First-principles data

Crystal	Case	Method	Remark	Result
clean TiN (100) facet	reaction [C4H9S]* + TiI4 → I* + [C4H9S]TiI3* at a full inhibitor layer of butanethiol (bound by BuSH → C4H9S* + ½ H2; 5.6 per nm²), less one molecule per cell,, 1.78 nm² cell	optB88-vdW//r2SCAN+rVV10	not checked against measurements; the reference layer relaxed to a lower form; the top is only an upper limit; the top may be a constrained point on the way into the layer; the top of the way in, as none of the reaction's own was located	transition-state energy (relative to the separated reactants) 1.85 eV
unpassivated a-HfO₂ slab without adsorbates	reaction [C4H9S]* + Ru(tmm)(CO)3 → [C4H9S]Ru(tmm)(CO)2* + CO (Ru(tmm)(CO)3 = tricarbonyl(trimethylenemethane)ruthenium) at a full inhibitor layer of butanethiol (bound by BuSH → C4H9S* + H*; 0.8 per nm²), 1.19 nm² cell	r2SCAN+rVV10	not checked against measurements; an unconfirmed saddle; one patch of a glass that a learned potential made	transition-state energy (relative to the separated reactants) 0.60 eV; activation barrier (from the adsorbed state) 1.76 eV
bare Cu(111)	reaction Si2Cl6 → Si2Cl5* + Cl* at a full inhibitor layer of aniline (bound by aniline → C6H6N* + ½ H2; 5.4 per nm²), less one molecule per cell,, 1.48 nm² cell	r2SCAN+rVV10	not checked against measurements; an unconfirmed saddle; the inhibitors move aside, over an unknown barrier	transition-state energy (relative to the separated reactants) 1.86 eV; activation barrier (from the adsorbed state) 2.30 eV; shift of the transition-state energy by the inhibitor (inhibited less uninhibited surface, each at its best site) 1.87 eV
amorphous SiO₂ dried to 1.4 free OH per nm², with strained Si atoms exposed	reaction [C2H6N]* + Ru(tmm)(CO)3 → [C2H6N]Ru(tmm)(CO)2* + CO (Ru(tmm)(CO)3 = tricarbonyl(trimethylenemethane)ruthenium) at a full inhibitor layer of (dimethylamino)trimethylsilane (bound by SiMe3(NMe2) → SiC3H9* + C2H6N*; 0.7 per nm²), 1.45 nm² cell	ωB97M-V//r2SCAN+rVV10	not checked against measurements; an unconfirmed saddle; one patch of a glass that a learned potential made; the slab has a lower form	transition-state energy (relative to the separated reactants) 1.39 eV; activation barrier (from the adsorbed state) 2.20 eV
bare Ru(0001)	reaction Hf(NMe2)4 → Hf(NMe2)3* + NMe2* (Hf(NMe2)4 = tetrakis(dimethylamido)hafnium) at a full inhibitor layer of 1-octanethiol (bound by OctSH → C8H17S* + ½ H2; 5.7 per nm²), less one molecule per cell,, 1.57 nm² cell	r2SCAN+rVV10	not checked against measurements; from a constrained structure, not a true saddle; the inhibitors move aside, over an unknown barrier; the reference layer relaxed to a lower form	transition-state energy (relative to the separated reactants) 4.38 eV; activation barrier (from the adsorbed state) 5.00 eV; shift of the transition-state energy by the inhibitor (inhibited less uninhibited surface, each at its best site) 7.58 eV
bare c-TaN(100) (distorted)	reaction [C2H3O2]* + MoO2Cl2 → Cl* + [C2H3O2]MoO2Cl* at a full inhibitor layer of acetic acid (bound by AcOH → C2H3O2* + ½ H2; 5.2 per nm²), 1.54 nm² cell	r2SCAN+rVV10	not checked against measurements; an unconfirmed saddle; the ideal slab's distortion is peculiar to this cell	transition-state energy (relative to the separated reactants) -0.10 eV
W(110) surface covered by half a monolayer of oxygen on triply coordinated sites in a (2×1) pattern	reaction MoO2Cl2 → MoO2Cl* + Cl* at a full inhibitor layer of (dimethylamino)trimethylsilane (bound by SiMe3(NMe2) → SiC3H9* + C2H6N*; 1.2 per nm²), 1.70 nm² cell	optB88-vdW//r2SCAN+rVV10	not checked against measurements; an unconfirmed saddle	transition-state energy (relative to the separated reactants) -1.67 eV; activation barrier (from the adsorbed state) 0.17 eV; shift of the transition-state energy by the inhibitor (inhibited less uninhibited surface, each at its best site) 0.12 eV
amorphous WO3 with 4.1 OH per nm² (a model of tungsten's native oxide), carrying the product of O-H* + Mo(MeCp)(CO)2(NO) → O-Mo(CO)2(NO)* + MeCpH	reaction Mo(CO)2(NO)* + H2 → MoH(CO)2(NO)* + H* (with that H on an atom that held the fragment), 1.46 nm² cell	r2SCAN+rVV10	not checked against measurements; a lower path may exist; one patch of a glass that a learned potential made; the path was followed in a higher electronic state; the precursor's own reaction is doubtful	transition-state energy (relative to the separated reactants) 1.23 eV
Mo(110) surface covered by half a monolayer of oxygen on triply coordinated sites in a (2×1) pattern	reaction [C4H9S]* + MoCl5 → Cl* + [C4H9S]MoCl4* at a full inhibitor layer of butanethiol (bound by BuSH → C4H9S* + ½ H2; 5.0 per nm²), less one molecule per cell,, 1.82 nm² cell	rev-vdW-DF2//r2SCAN+rVV10	not checked against measurements; the reference layer relaxed to a lower form; the top may be a constrained point on the way into the layer	transition-state energy (relative to the separated reactants) -0.95 eV
wurtzite CoO(0001) with 5.7 bridging OH per nm² (a model of native cobalt oxide)	reaction O-H* + Hf(NMe2)4 → O-Hf(NMe2)3* + HNMe2 (Hf(NMe2)4 = tetrakis(dimethylamido)hafnium) at a full inhibitor layer of 3-hexyne (bound by hexyne + H* → C6H11*; 2.8 per nm²), 1.40 nm² cell	r2SCAN+rVV10	not checked against measurements; from a constrained structure, not a true saddle	transition-state energy (relative to the separated reactants) 3.45 eV; activation barrier (from the adsorbed state) 4.06 eV